Crystal; Space group; System; Functional; Result
ilmenite-type MgGeO₃; R-3, No. 148; (0001) slab; r²SCAN; ionization potential 5.8 eV
titanium tin oxide (Ti₃SnO₈); P2, No. 3; -; HSE06, with r2SCAN's spin-orbit correction; calculated band gap in the cell 4.00 eV
lithium tantalum oxide (LiTaO₂); P6₃/mmc, No. 194; -; r²SCAN; electronic permittivity by r2SCAN 7.37
gallium selenide (GaSe₂); P2₁/c, No. 14; -; r2SCAN+rVV10; formation energy -0.5 eV per atom
calcium cadmium arsenide (CaCd₂As₂); P-3m1, No. 164; -; r2SCAN+rVV10; calculated least direct gap 0.79 eV
V₅Si₃N; P6₃/mcm, No. 193; -; r²SCAN; bulk modulus 216 GPa
Ca4H6O; P63mc; -; HSE; calculated band gap 4.2 eV
lithium terbium telluride (Li₃TbTe₃); R-3, No. 148; -; r2SCAN+rVV10; volume 27 Å³ per atom
intermetallic LuPdZn; P-62m, No. 189; -; r²SCAN; bulk modulus 105 GPa
barium ruthenium oxide (BaRuO₄); P2₁/c, No. 14; -; PBEsol+DMFT at 600 K, paramagnetic; "instantaneous local moment by DMFT 1.969 μB; lasting local moment by DMFT 1.30 μB; paramagnet's gap by DMFT 0.5 eV"
aluminum tantalum nitride (Al₅TaN₆); C2/m, No. 12; -; r²SCAN; "density 6.25 g/cm³; energy above competing phases 453 meV/atom; cohesive energy 5.69 eV/atom; states at Fermi level 0.18 per eV per atom"
LiSi₂P₃; Cmc2₁, No. 36; -; LAK; formation energy -0.4 eV per atom